Simulation summary

According to DFT-PBEsol, V9W (space group P21/m) has a density of states N(E) averaged over approximately EF ± 0.4 eV of 1.470 states/eV per atom, a VRH shear modulus G of 49.45 GPa, a Young's modulus E in the Hill approximation of 137.5 GPa, a polycrystalline Poisson's ratio ν (Hill average) of 0.390, a longitudinal acoustic velocity (polycrystalline average) of 5.830 km/s and a polycrystalline transverse sound velocity of 2.475 km/s.
According to rVV10, AuF2 (space group Cmce) has a density of states N(E) averaged over approximately EF ± 0.4 eV of 0.452 states/eV per atom.
According to r2SCAN+SOC, tetragonal Pd1 Pt6 Ru1 (space group P4/mmm) has a density of states N(E) averaged over approximately EF ± 0.4 eV of 1.278 states/eV per atom.
At the DFT-HSE06 level, Sc substituting for Ta in Ta (space group Im-3m) (1 in 32) shows a density of states N(E) averaged over approximately EF ± 0.4 eV of 1.090 states/eV per atom.